formula  space group  system  functional  remark  result  experimental value
AuGaSiO5  Pmma  -  r²SCAN  -  formation enthalpy -1.67 eV/atom  -
AlAs$_4$GaMgSn  #82  -  r2SCAN+rVV10  -  shear modulus G 34 GPa; elastic modulus (E) 86 GPa  -
CrIr$_2$  #123  spin-paired calculation  r²SCAN  -  V/N 13.3 Å^3/atom  -
dimolybdenum trioxide  #206  double counting: following, bands: r2scan, kelvin: 600  r2SCAN+DMFT at 600 K, paramagnetic  -  largest persistent on-site moment along one axis in the paramagnetic DMFT solution 2.71 μ_B; maximum DMFT instantaneous local moment √⟨m_z²⟩ 2.88 μ_B  -
NbO$_7$V$_2$  #205  -  r²SCAN  the magnetic order is undecided  maximum local magnetic moment 0.26 μ_B; magnetization 0.06 T; spin polarization ratio at the Fermi energy (absolute value) 60 %; FM stabilisation energy against the most favourable competing order 4 meV per magnetic atom  -
Ni$_2$O$_5$ZnZr  #63  -  r2SCAN+U  -  net magnetization 0.00 Bohr magnetons per atom  -
Cs$_5$Fe$_3$Ni$_2$O$_{10}$  #122  -  derived from the RPA on the spins' coupling (on r2SCAN+U's orbitals)  -  energy gain of the best antiparallel spin arrangement over parallel alignment in the random phase approximation 368 meV per magnetic atom  -
LaVS4  P1  -  r2SCAN+rVV10  -  density 4.25 g cm⁻³; signed distance to the hull of all other phases (positive above) 147 meV atom⁻¹; energy of cohesion 5.06 eV/atom  -
PuNi3-type Ni$_3$Pr  -  -  r²SCAN  4f moments left out  energy difference ΔE = E(AFM) − E(FM) with both states in the same structure 1.2 meV per magnetic atom; change in E$_{AFM}$ − E$_{FM}$ per 1% volume expansion -0.09 meV per magnetic atom; ferromagnetic moment size normalised to that in the antiparallel configuration 1.03; relative volume excess of the ferromagnetic state over the antiparallel spin state -0.05 %  -
CrRu4Ga2Al  P4/mmm  -  r²SCAN  -  V/N 13.3 Å^3/atom  -
Si$_3$Sr$_3$Y$_2$  #7  -  r²SCAN  the magnetic order is undecided  net magnetization 0.04 Bohr magnetons per atom  -
IrOsTi$_3$  #99  -  GGA-PBEsol  -  density 11.90 g cm⁻³; signed distance to the hull of all other phases (positive above) 11 meV atom⁻¹; density of states at the Fermi energy 0.35 per eV per atom  -
Bi$_2$Mn  #164  -  r2SCAN+rVV10  -  V/N 26.6 Å^3/atom  -
Al$_2$Mn$_2$O$_7$  #2  ($\bar{1}$21) surface plane  r²SCAN  -  surface energy σ 1.41 J m⁻²  -
S$_5$W$_2$  #1  -  r2SCAN+rVV10  -  net magnetization 0.00 Bohr magnetons per atom  -
dihafnium silicide  #62  (001) surface plane  r²SCAN  -  surface energy σ 1.95 J m⁻²  -
S$_4$Sc$_2$Ti  #227  -  r²SCAN  -  V/N 21.7 Å^3/atom  -
ZnS  P42/mnm  -  r2SCAN+rVV10  -  formation enthalpy -0.92 eV/atom  ZnS (zinc blende, F-43m): formation enthalpy -49.2 kcal/mol (298 K)
Fe$_2$HKO$_{12}$Se$_4$  #3  -  r2SCAN+U  -  density 3.90 g cm⁻³; signed distance to the hull of all other phases (positive above) -6 meV atom⁻¹  -
C21N  P-1  no spin  r2SCAN+rVV10  -  formation enthalpy 0.04 eV/atom  -
Ni2TaO4  P2/m  -  r2SCAN+U  -  theoretical smallest valence-to-conduction band separation at the same k-point 0.77 eV  -
MoCoPt2  Pmma  -  r²SCAN  the magnetic order is undecided  net magnetization 0.60 Bohr magnetons per atom  -
Cu2Al2O5  C2/m  -  r²SCAN  -  density 4.98 g cm⁻³; signed distance to the hull of all other phases (positive above) 88 meV atom⁻¹; energy of cohesion 5.33 eV/atom  -
AlC$_5$Cr$_2$Ti$_4$  #194  -  r²SCAN  the magnetic order is undecided  maximum local magnetic moment 1.85 μ_B; magnetization 0.37 T; spin polarization ratio at the Fermi energy (absolute value) 28 %; FM stabilisation energy against the most favourable competing order 9 meV per magnetic atom  -